Simulation summary

[DFT (r2SCAN)] indium(I) sulfide [Pn-3m]: volumetric mass density = 3.234 g/cc, mean nearest-neighbor separation = 2.794 angstrom, unit cell dimension a = 6.453 angstrom, ⟨d_NN⟩ (In site, 2-fold coordination) = 2.794 angstrom; vs expt.: In2S (phase not stated): density = 5.87 g/cm³
[DFT (PBEsol)] As3B5GaN3 [Cm]: volumetric mass density = 5.138 g/cc, mean nearest-neighbor separation = 1.727 angstrom, unit cell dimension a = 5.355 angstrom, unit-cell parameter b = 9.243 angstrom, unit-cell parameter c = 5.393 angstrom, β (conventional cell) = 109.0 deg
[DFT (PBE)] CGe2NbSi2 [P3m1]: volumetric mass density = 5.342 g/cc, mean nearest-neighbor separation = 2.210 angstrom, unit cell dimension a = 3.112 angstrom, unit-cell parameter c = 11.35 angstrom, ⟨d_NN⟩ (Nb site, 4-fold coordination) = 2.681 angstrom
[DFT (r2SCAN)] Ba3Al2In2 [Immm]: volumetric mass density = 4.429 g/cc, mean nearest-neighbor separation = 3.119 angstrom, unit cell dimension a = 4.745 angstrom, unit-cell parameter b = 5.254 angstrom, unit-cell parameter c = 20.92 angstrom, ⟨d_NN⟩ (In site, 2-fold coordination) = 2.768 angstrom
[DFT (PBEsol)] As2In3P [P3m1], P3m1 order with 33% unlike pairs: volumetric mass density = 5.338 g/cc, mean nearest-neighbor separation = 2.590 angstrom, unit cell dimension a = 4.244 angstrom, unit-cell parameter c = 20.95 angstrom
[DFT (PBEsol)] HgPbSe2 [P3m1]: volumetric mass density = 7.064 g/cc, mean nearest-neighbor separation = 2.719 angstrom, unit cell dimension a = 4.344 angstrom, unit-cell parameter c = 8.136 angstrom, ⟨d_NN⟩ (Hg site, 4-fold coordination) = 2.662 angstrom
[DFT (PBE)] fcc nickel (remark: doubtful): volumetric mass density = 8.956 g/cc; vs expt.: density = 8.91 g/cm³ (300 K, bulk)
[DFT (PBE)] TaRuCoTi [P4mm]: volumetric mass density = 11.02 g/cc, mean nearest-neighbor separation = 2.645 angstrom, unit cell dimension a = 3.080 angstrom, unit-cell parameter c = 6.179 angstrom, ⟨d_NN⟩ (Ti site, 14-fold coordination) = 2.833 angstrom
[PBE+D3(BJ)] CaSnO2 [P4mm]: volumetric mass density = 4.624 g/cc, mean nearest-neighbor separation = 2.216 angstrom, unit cell dimension a = 3.982 angstrom, ⟨d_NN⟩ (Ca site, 4-fold coordination) = 2.271 angstrom
[DFT (PBE)] cubic perovskite caesium cadmium chloride, -1.5% biaxial strain in the (001) plane: volumetric mass density = 3.942 g/cc, mean nearest-neighbor separation = 2.854 angstrom, minimum distance from Cl to its nearest neighbors = 2.622 angstrom, distance from chlorine to the furthest atom in its first coordination sphere = 2.693 angstrom, lattice strain perpendicular to the (001) planes = 1.137 %; vs expt.: unstrained CsCdCl3 (P63/mmc): density = 3.96 g/cm³ (single crystal, measured density)
[DFT (PBEsol)] ordered Ga0.5Al0.5As0.5Sb0.5 [Pmm2]: volumetric mass density = 4.718 g/cc, mean nearest-neighbor separation = 2.526 angstrom, unit cell dimension a = 4.179 angstrom, unit-cell parameter b = 4.179 angstrom, unit-cell parameter c = 5.913 angstrom, ⟨d_NN⟩ (As site, 4-fold coordination) = 2.498 angstrom
[rev-vdW-DF2] Pt2S3Se3V [P3m1]: volumetric mass density = 7.314 g/cc, mean nearest-neighbor separation = 2.456 angstrom, unit cell dimension a = 3.572 angstrom, unit-cell parameter c = 15.90 angstrom, ⟨d_NN⟩ (V site, 6-fold coordination) = 2.529 angstrom
[DFT (PBE)] cubic PbZrO3 [Pm-3m] (remark: doubtful): volumetric mass density = 7.829 g/cc; vs expt.: density = 7.9826 g/cm³ (cubic perovskite, 520 K, X-ray density from lattice constant)
[DFT (PBE)] ILaNaSb [P4/mmm]: volumetric mass density = 4.860 g/cc, mean nearest-neighbor separation = 3.242 angstrom, unit cell dimension a = 4.585 angstrom, unit-cell parameter c = 6.674 angstrom, ⟨d_NN⟩ (Sb site, 6-fold coordination) = 3.274 angstrom
[DFT (PBE)] Ga2AlP2Sb [Cm]: volumetric mass density = 4.112 g/cc, mean nearest-neighbor separation = 2.429 angstrom, unit cell dimension a = 13.44 angstrom, unit-cell parameter b = 4.053 angstrom, unit-cell parameter c = 5.736 angstrom, β (conventional cell) = 115.1 deg
[DFT (PBE)] indium(I) oxide [Pn-3m]: volumetric mass density = 6.012 g/cc, mean nearest-neighbor separation = 2.225 angstrom, unit cell dimension a = 5.139 angstrom, ⟨d_NN⟩ (In site, 2-fold coordination) = 2.225 angstrom; vs expt.: In2O (phase not stated): density = 6.99 g/cm³
[DFT (PBEsol)] AlLa2O6Y [P4/mmm]: volumetric mass density = 6.159 g/cc, mean nearest-neighbor separation = 2.105 angstrom, unit cell dimension a = 4.095 angstrom, unit-cell parameter c = 7.872 angstrom, ⟨d_NN⟩ (Y site, 6-fold coordination) = 2.088 angstrom
[DFT (r2SCAN)] ordered BaHf0.5Zr0.5O3 [P4/mmm]: volumetric mass density = 7.255 g/cc, mean nearest-neighbor separation = 2.259 angstrom, unit cell dimension a = 5.918 angstrom, unit-cell parameter c = 4.185 angstrom, ⟨d_NN⟩ (Ba site, 4-fold coordination) = 2.959 angstrom
[DFT-LDA] BaCaSn2O6 [P4/mmm]: volumetric mass density = 6.511 g/cc, mean nearest-neighbor separation = 2.164 angstrom, unit cell dimension a = 4.026 angstrom, unit-cell parameter c = 8.039 angstrom, ⟨d_NN⟩ (Sn site, 6-fold coordination) = 2.012 angstrom
[DFT (PBEsol)] O6PbSrTi2 [Fm-3m]: volumetric mass density = 6.762 g/cc, mean nearest-neighbor separation = 2.117 angstrom, unit cell dimension a = 7.818 angstrom, ⟨d_NN⟩ (Pb site, 12-fold coordination) = 2.764 angstrom
[DFT (PBEsol)] K4SnO4 [P-43m]: volumetric mass density = 3.295 g/cc, mean nearest-neighbor separation = 2.367 angstrom, unit cell dimension a = 5.549 angstrom, average distance from the O site to its first coordination shell = 1.991 angstrom; vs expt.: K4SnO4 (P-1): density = 3.12 g/cm³
[DFT (PBEsol)] GaN4Y3 [P3m1]: volumetric mass density = 5.095 g/cc, mean nearest-neighbor separation = 2.146 angstrom, unit cell dimension a = 3.764 angstrom, unit-cell parameter c = 10.42 angstrom, ⟨d_NN⟩ (Y site, 4-fold coordination) = 2.236 angstrom
[DFT (r2SCAN)] CN2Nb2W [Pm]: volumetric mass density = 9.976 g/cc, mean nearest-neighbor separation = 2.083 angstrom, unit cell dimension a = 5.180 angstrom, unit-cell parameter b = 2.885 angstrom, unit-cell parameter c = 5.244 angstrom, β (conventional cell) = 119.6 deg
[DFT (r2SCAN)] B1 sodium fluoride, +2% biaxial strain in the (001) plane: volumetric mass density = 2.823 g/cc, mean nearest-neighbor separation = 2.272 angstrom, minimum distance from Na to its nearest neighbors = 2.272 angstrom, distance from sodium to the furthest atom in its first coordination sphere = 2.331 angstrom, lattice strain perpendicular to the (001) planes = -0.595 %; vs expt.: unstrained NaF (cubic, Fm-3m): density = 2.79 g/cm³ (single crystal, 298 K)